We ran HSE06 on r2SCAN geometries on an In atom (neighbours O at 2.18, 2.20, 2.22, 2.22, 2.25 and 2.32 Å; nearest metal Zn at 3.06 Å; 3.92 Å from the defect) at an O vacancy (charge +1; the missing O was bonded to 2 In and 2 Zn; nearest metals In at 2.1 Å, Zn at 2.4 Å, In at 2.4 Å, Zn at 2.8 Å and Zn at 3.8 Å) in amorphous InGaZnO4 (remark: not checked against measurements; a learned potential made the glass; it may ionize in a larger cell; this method's Ga and In couplings were 30 to 70% too small in two measured radicals; the isotropic part lacks core polarization; this form is never the stable one in HSE06) and found that its ¹¹⁵In hyperfine tensor average (Axx + Ayy + Azz)/3 is 412 MHz, its smallest-magnitude principal value of the ¹¹⁵In hyperfine tensor is 408 MHz, its A_mid(¹¹⁵In) (hyperfine principal value of intermediate magnitude) is 408 MHz and its principal hyperfine parameter Aii of ¹¹⁵In (largest in magnitude) is 420 MHz.